First-principles data

## N on C's site with added H near the interface of nitrided SiO2 on the polar faces of 4H-SiC, Si-face 4H-SiC(0001)/nitrided SiO2 interface 1, 1.4 Å on the 4H-SiC side
HISS results
remark: one site in one model; one charge is only metastable; the same calculation in HSE06 missed its lab check
-1/-2 trap level above the valence band edge of 4H-SiC: 4.18 eV

## reaction Ti(CH3)Cl3* → Ti(CH3)Cl2* + Cl* on Al-terminated Al3Ti(110) precovered with 7.1 CH3 per nm², periodic surface cell of 1.4 square nanometres
r2SCAN+rVV10//rev-vdW-DF2 results
remark: the same calculation in rev-vdW-DF2 missed its lab check on clean surfaces' barriers; the layer has a lower arrangement that the search missed; the surface itself rearranges; the layer rearranges into a higher form than its reference, and a lower one may exist; the search may have missed a lower arrangement of the layer; the layer is metastable; a lower path may have been missed; only an estimate, as no saddle converged
transition-state energy relative to the gas-phase reactant: 1.28 eV

## 2H-MoSe2 (P63/mmc) with I on 6.25% of the Se sites (2.0×10²¹ cm⁻³), bulk layered crystal, periodic array of neutral dopants, at the undoped r2SCAN+rVV10 lattice, no spin-orbit coupling
r2SCAN on r2SCAN+rVV10 geometries results
remark: not checked against measurements
penetration of the Fermi level into the rigid conduction band of the undoped host filled with as many electrons: 0.228 eV
rigid-band density of states at the Fermi level of the undoped host at the same electron concentration: 2e+22 per eV per cm³

## reaction of NbF4I with HI to form NbF3I2 and HF in the gas phase
transition-state theory with Eckart tunneling on r2SCAN-D4//ωB97X-D3(BJ) results
remark: the same calculation in ωB97M-V missed its lab check on rates
log10 rate constant (cm3 molecule-1 s-1, 100 °C, high-P limit): -18.2
log10 rate constant (cm3 molecule-1 s-1, 200 °C, high-P limit): -17.2
log10 rate constant (cm3 molecule-1 s-1, 300 °C, high-P limit): -16.5
log10 rate constant (cm3 molecule-1 s-1, 400 °C, high-P limit): -16.1

## α-quartz GeO2, Hf_Ge–Si_Ge complex, charge +1, spin 1/2, about C1 symmetry, nucleus: O with 1 Si at 1.61 Å and 1 Ge at 1.76 Å, 2.57 Å from the atom with the most spin
PBEsol on HSE06 geometries results
remark: HSE06, which gave the structure, may spread the hole too far
isotropic ¹⁷O hyperfine constant A_iso: -1.09 MHz
¹⁷O anisotropic HFCC A_aniso (A∥ = A_iso + 2A_aniso): -8.40 MHz
¹⁷O quadrupole coupling constant: -5.48 MHz
net spin within the atom's Voronoi cell: 0.053 electrons

## F2 precursor or reactant on an unpassivated β-Si3N4(0001) surface, coverage 0.67 per nm², reacted: split into 2 × F (on Si), 1 F-F bond opened
rev-vdW-DF2//r2SCAN+rVV10 results
remark: not checked against measurements; the surface is metastable, as it has a lower form
reactive adsorption energy from the gas (negative if exothermic): -8.37 eV

## amorphous 3:1:2 indium-gallium-zinc oxide, In atom (with a share of the trapped electrons; neighbours O at 2.06, 2.15 and 2.16 Å; nearest metal In at 2.87 Å; 1.28 Å from the defect) at an O vacancy with one H 4.0 Å away (charge -1; as H on metal; the missing O was bonded to 2 In and 2 Zn; the metals nearest to the vacant site are In at 1.3 Å, In at 1.7 Å, In at 2.8 Å, Zn at 3.8 Å and Ga at 3.8 Å)
LAK on r2SCAN geometries results
remark: such values missed their lab check, which had only other elements; a learned potential made the glass; metals trap two of the electrons, and in HSE06 such forms are almost never as stable as charge +1
¹¹⁵In quadrupolar coupling constant C_Q: 379 MHz
η_Q: 0.57

## AlHCl* → AlH* + Cl* step on a η2-CuAl(001) slab with Al/Cu termination, Miller indices referred to axes b < c < a
r2SCAN+rVV10//rev-vdW-DF2 results
remark: this method puts whole depositions too far uphill
Δ_rE for separately adsorbed species: -0.04 eV

## low quartz (SiO2), S_O–Zr_Si complex, global-minimum configuration found for each charge state
r2SCAN results
remark: not checked against measurements
trap level E_t − E_v (+/2+): 0.57 eV

## rutile (TiO2), F_O, net spin moment: 0 μB for charge +1, 1 μB for charge 0
HISS results
remark: depends on the cell's size; the host also self-traps holes; such values missed their lab check
full width at half maximum of the emission band at 0 K for hole capture at charge 0: 0.60 eV

## a shorted capacitor of polar (Pca21) ZrO2 (111) between Ru(0001) electrodes, 6 cation planes thick, hcp Ru strained to fit the film, abrupt single-domain model, polarization counted from cubic fluorite, with 1/2 N added for each outermost cation at its top interface
PBEsol on r2SCAN+rVV10 geometries results
remark: not checked against measurements; such voltages were far off in lab checks, mostly with the wrong sign
(φ_n^top − φ_n^bottom)/e at zero displacement field: 0.15 V

## diamond cubic Si (space group Fd-3m), Al on Si's site next to interstitial O, net spin 1 μB at charge 0 and 0 μB at charge -1
HISS results
remark: one charge is never the lowest (negative U); this method missed its lab check
trap level E_t − E_v (−/0): 0.34 eV
trap depth E_c − E_t (−/0): 1.08 eV

## rutile SnO2 (space group P42/mnm), Zn on Sn's site, charge 0, spin 1, about C2v symmetry, nucleus: Sn with 6 O at 2.01 to 2.14 Å, 2.14 Å from the atom with the most spin, mean of 2 alike
HSE06 results
remark: a lower, rearranged state exists; the isotropic part lacks core polarization
Fermi contact term of the ¹¹⁹Sn hyperfine interaction: 76.2 MHz
A_dip(¹¹⁹Sn) (A∥ = A_iso + 2A_dip): 2.85 MHz

## amorphous In-Zn mixed oxide with a molar In-to-Zn ratio of 2:1, Zn atom (bonded to 4 O; 3.89 Å from the defect) at interstitial H (charge -1; as H on metal; nearest metals In at 1.9 Å, In at 1.9 Å, In at 2.5 Å, In at 3.1 Å and In at 3.4 Å)
r2SCAN results
remark: not checked against measurements; a learned potential made the glass; the structure isn't a minimum in HSE06; usually not the lowest form at this charge; includes a lasting rearrangement of the glass; without the cell's charged background, about 0.2 eV higher per unit of positive charge; with the core hole its sign may differ
Zn 1s binding energy shift in the initial-state approximation, relative to the Zn mean in the pristine film: 0.23 eV
change in the atom's initial-state Zn 1s binding energy on introducing the defect: 0.06 eV

## F-terminated m-ZrO2(-111) (18.0 F nm⁻²), reaction Zr* + 4 F* + 2 NH3(g) → Zr vacancy + ZrF4(NH3)2(g) at a top Zr atom (originally bonded to 6 F; already out on the surface, 6.4 Å from its lattice site), rebuilt surface, 1.33 nm² simulation cell
RPBE//r2SCAN+rVV10 results
remark: not checked against measurements; the last uptake includes an O atom's return to its site; the surface has many rebuilt forms, and lower ones may exist; the surface is metastable, as it has a lower form
net reaction energy per atom removed: -0.24 eV

## cubic Y2O3 (space group Ia-3), vacancy of Y next to interstitial H, charge -1, spin 1/2, on the Y site with 6 O at a mean 2.28 Å, about C1 symmetry, nucleus: O with 3 Y at 2.15 to 2.19 Å, 3.25 Å from the atom with the most spin, mean of 2 alike
r2SCAN on HSE06 geometries results
remark: this charge is never the stable one
¹⁷O quadrupole coupling constant: -1.87 MHz
net spin within the atom's Voronoi cell: 0.037 electrons

## amorphous-phase Hf2Si2O5N2, one triplet O2 molecule, most stable site in a single supercell, center 2.35 Å from the nearest unperturbed host atom, shortest guest–host distance d(O–Hf) = 2.07 Å
rev-vdW-DF2 on r2SCAN+rVV10 geometries results
remark: not checked against measurements; a learned potential made the glass; the search can miss sites where the gas takes an electron or reacts; the gas is partly an ion, which semilocal DFT favours; some of the gas's spin passes to the glass
incorporation energy E_inc (free-gas reference, negative means bound): 0.10 eV

## amorphous 1:1:2 indium-gallium-zinc oxide, Zn atom (neighbours O at 1.93, 1.99 and 2.02 Å; H at 1.68 Å; nearest metal In at 3.09 Å; 1.68 Å from the defect) at an O vacancy holding one H (charge -1; as H on metal; the missing O was bonded to 2 In and 2 Zn; nearest metals Zn at 1.9 Å, In at 2.1 Å, Zn at 2.7 Å, In at 3.0 Å and Ga at 3.2 Å)
LAK ΔSCF on r2SCAN geometries results
remark: not checked against measurements; a learned potential made the glass; metals trap two of the electrons, and in HSE06 such forms are almost never as stable as charge +1; without the cell's charged background, about 0.2 eV higher per unit of positive charge
zinc 2p core-level binding energy minus its mean value in the film without defects: 0.51 eV

## amorphous 1:3:2 indium-gallium-zinc oxide, In atom (bonded to 6 O; 2.93 Å from the defect) at interstitial H (charge -1; as a hydroxyl; nearest metals Zn at 2.7 Å, Ga at 2.7 Å, Ga at 2.9 Å, In at 2.9 Å and Ga at 3.2 Å)
r2SCAN results
remark: such values missed their lab check, which had only other elements; a learned potential made the glass; metals trap two of the electrons, and in HSE06 such forms are almost never as stable as charge +1
¹¹⁵In quadrupolar coupling constant C_Q: 265 MHz
η_Q: 0.43

## amorphous In-Ga-Zn oxide (In:Ga:Zn = 1:2:1), O atom (of a hydroxyl; neighbours Ga at 1.88 Å (which has 4 O), In at 2.21 Å (6 O); H at 1.000 Å; 1.0 Å from the defect) at interstitial H (charge +1; as a hydroxyl; nearest metals Ga at 2.3 Å, In at 2.6 Å, Ga at 2.8 Å, Ga at 2.8 Å and Ga at 2.9 Å)
r2SCAN with a full core hole results
remark: such values missed their lab check; a learned potential made the glass
O K-edge absorption onset shift relative to the same atom without the defect: 2.05 eV
shift of the intensity-weighted mean energy of the O K-edge absorption vs. the same atom with the defect absent: 1.23 eV

## Ge(100)-(2×1), with one OH and one H on each dimer, and every OH on the same side of the row, reaction O-H* + ZnEt2 → O-ZnEt* + C2H6 (first ligand exchange), 1.28 nm² cell
r2SCAN+rVV10 results
product-state bond length of the newly formed Zn–O bond: 1.82 angstrom

## single Fe adatom on one-layer WS2
r2SCAN+rVV10 results
distance to the closest S atom at the energetically most favorable site: 2.14 angstrom
adatom z coordinate at its ground-state site, with the clean surface's topmost atom at z = 0: 1.01 angstrom
Bader charge in the ground-state adsorption site: 0.66 e
abs(μ_spin) on the adatom (Hirshfeld, lowest site): 2.27 Bohr magnetons

## the reaction CCHC* → CHC* + C* on Ir(211) precovered with 5.5 O per nm², 1.09 nm² cell
r2SCAN+rVV10//rev-vdW-DF2 results
remark: not checked against measurements
Δ_rE for separately adsorbed species: -0.72 eV

## monoclinic ZrO2, N_O–Y_Zr complex, charge +1, spin 1/2, on the O site with 3 Zr at a mean 2.09 Å, about C1 symmetry, nucleus: Zr with 7 O at 2.04 to 2.30 Å, 3.14 Å from the atom with the most spin
r2SCAN on HSE06 geometries results
quadrupole interaction constant eQV_zz/h for zirconium-91: -35.7 MHz
net spin within the atom's Voronoi cell: 0.012 electrons

## reaction MoCp(CO)2(NO)* → Mo(CO)2(NO)* + (Cp)* on Mo(321) precovered with 10.8 NH per nm², periodic surface cell of 1.67 square nanometres
RPBE//rev-vdW-DF2 results
remark: the barrier may be far too high, as the path may not begin at the reactant's lowest pose; only an estimate, as no saddle converged
transition-state energy relative to the gas-phase reactant: 3.05 eV

## Mo(110)/w-Al0.67Sc0.33N(0001)/Mo(110) capacitor in short circuit, 8 cation planes thick, ordered alloy with zigzag chains of the rarer cation, bcc Mo strained to fit the film, abrupt single-domain model, with Pt in place of the metal of the electrode's first plane at its top interface
TASK on r2SCAN+rVV10 geometries results
remark: not checked against measurements; an electrode reconstructed
interface-averaged electron Schottky barrier in the up-polarized state minus that in the down-polarized state: -0.37 eV

## Ga2O3 with an amorphous structure, O atom (bonded to 3 Ga; 2.19 Å from the defect) at an O vacancy with one H 2.5 Å away (charge -1; as H on metal; the missing O was bonded to 3 Ga; the metals nearest to the vacant site are Ga at 1.1 Å, Ga at 1.6 Å, Ga at 2.5 Å, Ga at 3.1 Å and Ga at 3.4 Å)
r2SCAN results
remark: such values missed their lab check; a learned potential made the glass; metals trap two of the electrons
C_Q(¹⁷O): 6.69 MHz
η_Q: 0.61

## amorphous In-Zn mixed oxide with a molar In-to-Zn ratio of 5:1, O atom (bonded to 4 In; to 3 In without the defect; 3.19 Å from the defect) at interstitial H (charge -1; as a hydroxyl; nearest metals In at 2.6 Å, In at 2.7 Å, In at 2.7 Å, In at 3.0 Å and In at 3.1 Å)
LAK on r2SCAN geometries results
remark: such values missed their lab check; a learned potential made the glass; it may ionize in a larger cell; metals trap two of the electrons, and in HSE06 such forms are almost never as stable as charge +1; includes a lasting rearrangement of the glass
C_Q(¹⁷O): -1.50 MHz

## bare 4H-SiC(11-20), surface Si atom (bonded to 3 C, and to O of the adsorbate; level with the adsorbate-free surface's top heavy atom) beside reacted MeOH (split into CH3O (on Si) and H (on C)), coverage 0.93 per nm²
HSE06 ΔSCF on r2SCAN+rVV10 geometries results
remark: other products may be lower
Si 2p3/2 binding energy (referenced to the vacuum level of the adsorbate-free surface, calibrated to one measured line): 105.37 eV
Si 2p3/2 core-level shift with respect to the substrate line: -0.20 eV

## TiAl (space group #123), freestanding nanowire (growth direction [100], diameter 1.28 nm), indices of the four-atom cell, 32 atoms per repeat, Al16Ti16
r2SCAN results
remark: this method missed its lab check on elements' work functions; magnetic here, unlike the bulk, perhaps spuriously
workfunction ϕ: 3.80 eV

## amorphous Ga-Zn mixed oxide with a molar Ga-to-Zn ratio of 1:2, O atom (bonded to 1 Ga and 3 Zn; 3.59 Å from the defect) at interstitial H (charge +1; as a hydroxyl; nearest metals Zn at 2.5 Å, Ga at 2.5 Å, Zn at 2.6 Å, Zn at 2.9 Å and Zn at 3.1 Å)
r2SCAN results
remark: not checked against measurements; a learned potential made the glass; without the cell's charged background, about 0.2 eV higher per unit of positive charge; with the core hole its sign may differ
O 1s binding energy shift in the initial-state approximation, relative to the O mean in the pristine film: 0.24 eV
change in the atom's initial-state O 1s binding energy on introducing the defect: 0.07 eV

## dissociation of adsorbed HCOOH into adsorbed HCO and OH on Ru(10-15) with 1.8 ethylcyclopentadienyl (EtCp) per nm² already adsorbed, periodic surface cell of 1.69 square nanometres
RPBE//rev-vdW-DF2 results
remark: the clean surface's cell may differ in width
transition-state destabilization relative to the clean surface, both energies referenced to the gas (positive = less stable): 0.32 eV